Simulation summary

cubic Sc3SnO [Pm-3m, no. 221] / r2SCAN meta-GGA / volume 17 Å³ per atom
trigonal Hf6NO [P3, no. 143] / OFR2 / density of states within about 0.4 eV of the Fermi level 0.523 states/eV per atom
Ga4AlAsN6 [R3] / HLE17 / hole mass (harmonic mean over directions) 1.621 m_e
orthorhombic MnCoGe [Pnma, no. 62], +2.25% shear strain between [100] and [001] / DFT (PBEsol) / mean distance to the nearest neighbour 2.373 Å / shortest distance from Co to its first shell of neighbours 2.299 Å / longest distance from Co to its first shell of neighbours 2.342 Å